Task: estimate the r²SCAN+rVV10 result for dicobalt hexacarbonyl tert-butylacetylene adsorbed on Si(100)-(2×1), with one NH2 and one H on each dimer, and every NH2 on the same side of the row (non-dissociative adsorption, θ = 0.42 nm⁻²).
Answer: shortest non-bonded adsorbate H to surface N distance 2.52 Å and largest change in Co-C bond length on adsorption 0.011 Å